Within r2SCAN, B substituting for Ge in rutile GeO2 (space group P42/mnm) (12.5% B) is found to have a total spin magnetic moment of the cell of 0.969 Bohr magnetons and a max. atomic spin moment ms of 0.239 Bohr magnetons. Within Hartree-Fock, an Ag dopant on a Sn site in 4H-tin disulfide (1-in-8 replacement) (remark: doubtful) is found to have a total spin magnetic moment of the cell of 0.500 Bohr magnetons and a max. atomic spin moment ms of 0.337 Bohr magnetons. Within HSEsol, a neutral Ca-on-Mn antisite in BaCaMn2O5 (space group P4/mmm) (36-atom cell) (remark: not the ground state) is found to have a total spin magnetic moment of the cell of 27 Bohr magnetons and a max. atomic spin moment ms of 3.468 Bohr magnetons. Within BEEF-vdW, a Ga dopant on a vanadium site in trirutile Ta₂VO₆ (1-in-4 replacement) (remark: not the ground state; doubtful: the moment doesn't fit the electron count, so bands are partly filled on this k-mesh) is found to have a total spin magnetic moment of the cell of 9.33 Bohr magnetons and a max. atomic spin moment ms of 2.369 Bohr magnetons. A neutral Cs vacancy defect in Cs₂IrPdO₆ (space group P3̄m1, #164) (calculated in a cell of 30 atoms) was studied in PBEsol (remark: not the ground state), where its total spin magnetic moment of the cell equals 8 Bohr magnetons and its max. atomic spin moment ms equals 1.037 Bohr magnetons. Within PBEsol, a Sc dopant on a Ca site (9-fold site) in Ca₃Mg₂Cu₂As₄ (space group P3̄m1, #164) (1-in-9 replacement) (remark: doubtful: the moment doesn't fit the electron count, so bands are partly filled on this k-mesh) is found to have a total spin magnetic moment of the cell of 0.625 Bohr magnetons and a max. atomic spin moment ms of 0.230 Bohr magnetons. Within PBEsol, Ti substituting for Cu in Cu2CdGeTe4 (space group I-42m) (1 in 8) (remark: doubtful: the moment doesn't fit the electron count, so bands are partly filled on this k-mesh) is found to have a total spin magnetic moment of the cell of 0.630 Bohr magnetons and a max. atomic spin moment ms of 0.460 Bohr magnetons. A neutral native Zr interstitial in Hf₄ZrS₂Se₈ (space group P3m1, #156) (calculated in a cell of 45 atoms) was studied in rVV10 (remark: doubtful), where its total spin magnetic moment of the cell equals 0.150 Bohr magnetons and its max. atomic spin moment ms equals 0.017 Bohr magnetons. N substituting for Se in AgIn5S4Se4 (space group P-42m) (1 in 8) was studied in PBEsol (remark: doubtful: the cell isn't fully relaxed), where its total spin magnetic moment of the cell equals 0.322 Bohr magnetons and its max. atomic spin moment ms equals 0.051 Bohr magnetons. A Zr dopant on a Bi site (site 1 of 2) in Sr₂Bi₂O₅ (space group P2₁/m, #11) (1-in-8 replacement) was studied in r²SCAN+D3(BJ) (remark: doubtful), where its total spin magnetic moment of the cell equals 0.334 Bohr magnetons and its max. atomic spin moment ms equals 0.009 Bohr magnetons. Within PBEsol, a Sn dopant on an As site in H₆AsNO₄ (space group I4̄2d, #122) (1-in-4 replacement) (remark: doubtful: it relaxed to a cell whose proportions differ from the given one's by over 8%) is found to have a total spin magnetic moment of the cell of 1 Bohr magnetons and a max. atomic spin moment ms of 0.146 Bohr magnetons. Within PBEsol, Sb substituting for Zn (4-fold site) in Zn4As2Se (space group Cmcm) (1 in 16) (remark: doubtful: the moment doesn't fit the electron count, so bands are partly filled on this k-mesh) is found to have a total spin magnetic moment of the cell of 0.582 Bohr magnetons and a max. atomic spin moment ms of 0.145 Bohr magnetons. A Na dopant on a Ba site (12-fold site) in Ba₃SrNb₂O₉ (space group P3̄m1, #164) (1-in-9 replacement) was studied in WC, where its total spin magnetic moment of the cell equals 1 Bohr magnetons and its max. atomic spin moment ms equals 0.134 Bohr magnetons. A Sn dopant on an Al site in L12 uranium trialuminide (1-in-24 replacement) was studied in r2SCAN (remark: not the ground state; doubtful), where its total spin magnetic moment of the cell equals 20.91 Bohr magnetons. Cd substituting for In (site 1 of 2) in ScInO3 (space group R3) (1 in 8) was studied in SCAN+rVV10, where its total spin magnetic moment of the cell equals 1 Bohr magnetons and its max. atomic spin moment ms equals 0.121 Bohr magnetons. Within r2SCAN, Bi substituting for S (site 2 of 3) in La3CuGeS7 (space group P63) (1 in 14) is found to have a total spin magnetic moment of the cell of 1 Bohr magnetons and a max. atomic spin moment ms of 0.230 Bohr magnetons. Within rev-vdW-DF2, a Na dopant on an Y site (site 1 of 2) in bixbyite yttrium oxide (1-in-16 replacement) is found to have a total spin magnetic moment of the cell of 1.999 Bohr magnetons and a max. atomic spin moment ms of 0.129 Bohr magnetons. Within PBEsol, a neutral S vacancy defect (site 3 of 3) in La₃CrAlS₇ (space group P6₃, #173) (calculated in a cell of 24 atoms) (remark: doubtful: the moment doesn't fit the electron count, so bands are partly filled on this k-mesh) is found to have a total spin magnetic moment of the cell of 7.5 Bohr magnetons and a max. atomic spin moment ms of 3.169 Bohr magnetons. A neutral native As interstitial in CsMg₂Cd₂As₃ (space group Pmmm, #47) (calculated in a cell of 32 atoms) was studied in LDA (remark: doubtful), where its total spin magnetic moment of the cell equals 0.248 Bohr magnetons and its max. atomic spin moment ms equals 0.029 Bohr magnetons. Within r2SCAN, an Au dopant on a Ga site in chalcopyrite copper gallium sulfide (space group I4̄2d, #122) (1-in-8 replacement) (remark: doubtful: the moment doesn't fit the electron count, so bands are partly filled on this k-mesh) is found to have a total spin magnetic moment of the cell of 0.593 Bohr magnetons and a max. atomic spin moment ms of 0.046 Bohr magnetons. Within mTASK, an Au dopant on a Mg site (4-fold site) in ordered inverse spinel magnesium orthotitanate (1-in-8 replacement) is found to have a total spin magnetic moment of the cell of 1 Bohr magnetons and a max. atomic spin moment ms of 0.476 Bohr magnetons. An Au dopant on a W site in WO₃ (tungsten trioxide) (space group P4̄2₁m, #113) (doped with 25% gold) was studied in PBEsol (remark: doubtful: the moment doesn't fit the electron count, so bands are partly filled on this k-mesh), where its total spin magnetic moment of the cell equals 0.675 Bohr magnetons and its max. atomic spin moment ms equals 0.199 Bohr magnetons. A neutral I vacancy (site 1 of 4) in CdI3 (space group C2) (32-atom cell) was studied in WC (remark: doubtful: a missing or small moment may come from starting with too little spin, or none), where its total spin magnetic moment of the cell equals 0.000 Bohr magnetons and its max. atomic spin moment ms equals 0.000 Bohr magnetons. Within vdW-DF-cx, a Ge dopant on an As site in Co₂AsO₄Cl (space group P2₁/m, #11) (1-in-4 replacement) is found to have a total spin magnetic moment of the cell of 25 Bohr magnetons and a max. atomic spin moment ms of 2.634 Bohr magnetons.